DFT results

## ordered Hf₀.₅Ti₀.₅Br₃ (space group P-31m, no. 162), under biaxial strain of +4.5% in the (11-20) plane, other dimensions fixed
rev-vdW-DF2 results
remark: doubtful
ΔE vs. the undeformed cell: 16.30 meV/atom